First-principles data

Q: What does LAK on r2SCAN geometries give for a Ga atom (bonded to 4 O; 3.57 Å from the defect) at an O vacancy (charge +2; the missing O was bonded to 3 Ga; nearest metals Ga at 2.0 Å, Ga at 2.2 Å, Ga at 2.4 Å, Zn at 3.1 Å and Ga at 3.1 Å) in amorphous Ga-Zn mixed oxide with a molar Ga-to-Zn ratio of 2:1 (remark: such values missed their lab check; a learned potential made the glass)?
A: The quadrupole coupling C_Q of ⁷¹Ga is 23.0 MHz.

Task: estimate the HSE06 on r2SCAN geometries result for a Ga atom (with a share of the trapped electrons; neighbours O at 1.85, 1.85 and 1.87 Å; nearest metal In at 2.56 Å; 2.82 Å from the defect) at interstitial H (charge -1; as a hydroxyl; nearest metals Ga at 2.5 Å, In at 2.7 Å, Ga at 2.8 Å, In at 3.0 Å and Zn at 3.1 Å) in amorphous InGaZnO_x (In/Ga/Zn molar ratio 1/1/2) (remark: such values missed their lab check; a learned potential made the glass; the structure isn't a minimum in HSE06; metals trap two of the electrons, and in HSE06 such forms are almost never as stable as charge +1; includes a lasting rearrangement of the glass).
Answer: quadrupole coupling C_Q of ⁷¹Ga -8.4 MHz and field-gradient asymmetry η 0.33

Task: estimate the r2SCAN with semicore states result for a Ga atom (bonded to 4 O at 1.81 to 1.84 Å) in amorphous InGaZnO_x (In/Ga/Zn molar ratio 1/1/4) (no defects, quench #2) (remark: such values missed their lab check; a learned potential made the glass).
Answer: quadrupole coupling C_Q of ⁷¹Ga -12.3 MHz

Q: What does LAK on r2SCAN geometries give for a Ga atom (bonded to 4 O at 1.80 to 1.89 Å) in a-InGaZnO4 model prepared by cooling at 3 K/ps (no defects, quench #2) (remark: such values missed their lab check; a learned potential made the glass)?
A: The quadrupole coupling C_Q of ⁷¹Ga is 19.1 MHz.

Task: estimate the LAK on r2SCAN geometries result for a Ga atom (bonded to 4 O; 3.16 Å from the defect) at an O vacancy holding one H (charge +1; as H on metal; the missing O was bonded to 1 In, 1 Ga and 1 Zn; nearest metals Ga at 2.0 Å, Zn at 2.0 Å, In at 2.2 Å, In at 3.2 Å and In at 3.3 Å) in amorphous InGaZnO_x (In/Ga/Zn molar ratio 4/2/3) (remark: such values missed their lab check; a learned potential made the glass; includes a lasting rearrangement of the glass).
Answer: quadrupole coupling C_Q of ⁷¹Ga -6.2 MHz

Task: estimate the HSE06 on r2SCAN geometries result for a Ga atom (bonded to 4 O; to 5 O without the defect; 2.28 Å from the defect) at an O vacancy holding one H (charge +1; as H on metal; the missing O was bonded to 2 In and 2 Ga; nearest metals In at 2.0 Å, Ga at 2.3 Å, In at 2.3 Å, Ga at 2.4 Å and In at 2.9 Å) in amorphous InGaZnO_x (In/Ga/Zn molar ratio 3/2/1) (remark: such values missed their lab check; a learned potential made the glass).
Answer: quadrupole coupling C_Q of ⁷¹Ga -17.7 MHz

Q: What does HSE06 on r2SCAN geometries give for a Ga atom (bonded to 4 O at 1.82 to 1.93 Å) in amorphous In-Ga-Zn oxide (In:Ga:Zn = 1:3:2) (defect-free, quenched sample 4) (remark: such values missed their lab check; a learned potential made the glass)?
A: The quadrupole coupling C_Q of ⁷¹Ga is 20.8 MHz.

Task: estimate the r2SCAN result for a Ga atom (bonded to 5 O; 3.24 Å from the defect) at interstitial H (charge -1; as H on metal; nearest metals Ga at 1.6 Å, Ga at 1.7 Å, Ga at 2.5 Å, Ga at 2.6 Å and Ga at 3.2 Å) in amorphous Ga2O3 (remark: such values missed their lab check; a learned potential made the glass; usually not the lowest form at this charge).
Answer: quadrupole coupling C_Q of ⁷¹Ga -9.6 MHz and field-gradient asymmetry η 0.86

Task: estimate the r2SCAN with semicore states result for a Ga atom (bonded to 4 O at 1.81 to 1.90 Å) in amorphous InGaZnO_x (In/Ga/Zn molar ratio 2/2/1) (no defects, quench #2) (remark: such values missed their lab check; a learned potential made the glass).
Answer: quadrupole coupling C_Q of ⁷¹Ga 23.0 MHz

Q: What does LAK on r2SCAN geometries give for a Ga atom (bonded to 4 O; 3.25 Å from the defect) at interstitial H (charge +1; as a hydroxyl; nearest metals In at 2.5 Å, In at 2.6 Å, Zn at 2.8 Å, In at 3.1 Å and Ga at 3.3 Å) in amorphous In-Ga-Zn oxide (In:Ga:Zn = 10:1:1) (remark: such values missed their lab check; a learned potential made the glass)?
A: The quadrupole coupling C_Q of ⁷¹Ga is 14.9 MHz.

Q: What does HSE06 on r2SCAN geometries give for a Ga atom (bonded to 4 O; 3.64 Å from the defect) at interstitial H (charge +1; as a hydroxyl; nearest metals In at 2.7 Å, Ga at 2.9 Å, In at 2.9 Å, Ga at 3.2 Å and Ga at 3.3 Å) in amorphous In-Ga-Zn oxide (In:Ga:Zn = 1:2:1) (remark: such values missed their lab check; a learned potential made the glass; includes a lasting rearrangement of the glass)?
A: The quadrupole coupling C_Q of ⁷¹Ga is -21.4 MHz.

Q: What does r2SCAN give for a Ga atom (bonded to 4 O; 3.28 Å from the defect) at an O vacancy holding one H (charge +1; as H on metal; the missing O was bonded to 3 In and 1 Zn; nearest metals Zn at 1.8 Å, In at 2.2 Å, In at 2.4 Å, In at 2.6 Å and In at 3.2 Å) in amorphous InGaZnO_x (In/Ga/Zn molar ratio 2/1/2) (remark: such values missed their lab check; a learned potential made the glass; the sign means little, as η is near 1)?
A: The quadrupole coupling C_Q of ⁷¹Ga is 16.5 MHz and the field-gradient asymmetry η is 0.99.

Task: estimate the r2SCAN result for a Ga atom (bonded to 5 O at 1.90 to 2.06 Å) in amorphous In-Ga mixed oxide with a molar In-to-Ga ratio of 1:5 (no defects, quench #2) (remark: such values missed their lab check; a learned potential made the glass; the sign means little, as η is near 1).
Answer: quadrupole coupling C_Q of ⁷¹Ga 15.7 MHz and field-gradient asymmetry η 0.96

Task: estimate the HSE06 on r2SCAN geometries result for a Ga atom (bonded to 4 O; 2.68 Å from the defect) at an O vacancy holding one H (charge +1; as H on metal; the missing O was bonded to 1 In and 3 Ga; nearest metals Ga at 1.8 Å, In at 2.0 Å, Ga at 2.5 Å, Ga at 2.7 Å and Ga at 3.0 Å) in amorphous In-Ga mixed oxide with a molar In-to-Ga ratio of 1:1 (remark: such values missed their lab check; a learned potential made the glass).
Answer: quadrupole coupling C_Q of ⁷¹Ga 19.5 MHz

Q: What does LAK on r2SCAN geometries give for a Ga atom (bonded to 4 O at 1.80 to 1.95 Å) in amorphous In-Ga-Zn oxide (In:Ga:Zn = 2:1:1) (defect-free, quenched sample 7) (remark: such values missed their lab check; a learned potential made the glass)?
A: The quadrupole coupling C_Q of ⁷¹Ga is -24.2 MHz.

Q: What does LAK on r2SCAN geometries give for a Ga atom (bonded to 4 O; 3.57 Å from the defect) at interstitial H (charge +1; as a hydroxyl; nearest metals Zn at 2.4 Å, Ga at 2.5 Å, Zn at 2.6 Å, Zn at 2.8 Å and Zn at 2.9 Å) in amorphous InGaZnO_x (In/Ga/Zn molar ratio 1/3/6) (remark: such values missed their lab check; a learned potential made the glass)?
A: The quadrupole coupling C_Q of ⁷¹Ga is 19.4 MHz.

Q: What does HSE06 on r2SCAN geometries give for a Ga atom (bonded to 5 O; to 4 O without the defect; 3.98 Å from the defect) at an O vacancy (charge +2; the missing O was bonded to 1 In and 2 Zn; nearest metals Zn at 2.2 Å, Zn at 2.3 Å, In at 2.4 Å, Zn at 3.1 Å and In at 3.1 Å) in amorphous InGaZnO_x (In/Ga/Zn molar ratio 2/1/3) (remark: such values missed their lab check; a learned potential made the glass)?
A: The quadrupole coupling C_Q of ⁷¹Ga is 14.9 MHz.

Task: estimate the LAK on r2SCAN geometries result for a Ga atom (bonded to 5 O; 2.82 Å from the defect) at interstitial H (charge -1; as H on metal; nearest metals Zn at 1.6 Å, Ga at 1.9 Å, Zn at 2.3 Å, Ga at 2.8 Å and Ga at 3.0 Å) in amorphous InGaZnO_x (In/Ga/Zn molar ratio 2/3/1) (remark: such values missed their lab check; a learned potential made the glass; usually not the lowest form at this charge).
Answer: quadrupole coupling C_Q of ⁷¹Ga 10.8 MHz

Q: What does LAK on r2SCAN geometries give for a Ga atom (bonded to 4 O at 1.82 to 1.89 Å) in amorphous Ga-Zn mixed oxide with a molar Ga-to-Zn ratio of 5:1 (no defects, quench #1) (remark: such values missed their lab check; a learned potential made the glass)?
A: The quadrupole coupling C_Q of ⁷¹Ga is -16.6 MHz.

Task: estimate the LAK on r2SCAN geometries result for a Ga atom (bonded to 5 O; 3.88 Å from the defect) at interstitial H (charge +1; as a hydroxyl; nearest metals Zn at 2.4 Å, In at 2.7 Å, In at 2.7 Å, In at 2.7 Å and Ga at 3.4 Å) in amorphous In-Ga-Zn oxide (In:Ga:Zn = 3:1:2) (remark: such values missed their lab check; a learned potential made the glass).
Answer: quadrupole coupling C_Q of ⁷¹Ga -15.0 MHz

Q: What does r2SCAN with semicore states give for a Ga atom (bonded to 5 O at 1.87 to 2.02 Å) in amorphous In-Ga mixed oxide with a molar In-to-Ga ratio of 3:1 (no defects, quench #1) (remark: such values missed their lab check; a learned potential made the glass)?
A: The quadrupole coupling C_Q of ⁷¹Ga is 18.0 MHz.

Q: What does r2SCAN give for a Ga atom (bonded to 5 O; 2.59 Å from the defect) at an O vacancy (charge +2; the missing O was bonded to 1 In and 2 Ga; nearest metals Ga at 2.1 Å, In at 2.4 Å, Ga at 2.6 Å, In at 3.3 Å and In at 3.3 Å) in amorphous In-Ga mixed oxide with a molar In-to-Ga ratio of 2:1 (remark: such values missed their lab check; a learned potential made the glass)?
A: The quadrupole coupling C_Q of ⁷¹Ga is -20.8 MHz and the field-gradient asymmetry η is 0.51.

Q: What does LAK on r2SCAN geometries give for a Ga atom (bonded to 5 O; 2.44 Å from the defect) at interstitial H (charge -1; as a hydroxyl; nearest metals Ga at 2.4 Å, Ga at 2.4 Å, Ga at 2.5 Å, In at 2.7 Å and In at 2.9 Å) in amorphous InGaZnO_x (In/Ga/Zn molar ratio 1/4/1) (remark: such values missed their lab check; a learned potential made the glass; metals trap two of the electrons, and in HSE06 such forms are almost never as stable as charge +1; includes a lasting rearrangement of the glass)?
A: The quadrupole coupling C_Q of ⁷¹Ga is 22.8 MHz.

Q: What does LAK on r2SCAN geometries give for a Ga atom (bonded to 4 O; 3.92 Å from the defect) at an O vacancy (charge +2; the missing O was bonded to 1 Ga and 2 Zn; nearest metals Ga at 1.8 Å, Zn at 2.1 Å, Zn at 2.2 Å, Ga at 3.2 Å and Zn at 3.5 Å) in amorphous Ga-Zn oxide (Ga:Zn = 1:1) (remark: such values missed their lab check; a learned potential made the glass)?
A: The quadrupole coupling C_Q of ⁷¹Ga is 14.8 MHz.